compound; symmetry; method; result
Ga4Cu5Ba2; No. 69; DFT (r2SCAN); "nearest-neighbour Cu–Ga distance 2.44 Å; nearest-neighbour Ba–Ga distance 3.31 Å"
Cu5LaBa2S6; No. 12; DFT (r2SCAN); "nearest-neighbour Cu–S distance 2.18 Å; nearest-neighbour La–S distance 2.84 Å; nearest-neighbour Ba–S distance 3.21 Å"
Fe3PdPt2; Imma; DFT (r2SCAN); "nearest-neighbour Fe–Pt distance 2.66 Å; nearest-neighbour Fe–Pd distance 2.67 Å"
Ga6V5Ta5; No. 6; DFT (r2SCAN); "shortest V–V bond length 2.48 Å; nearest-neighbour V–Ga distance 2.57 Å; nearest-neighbour Ta–Ga distance 2.63 Å"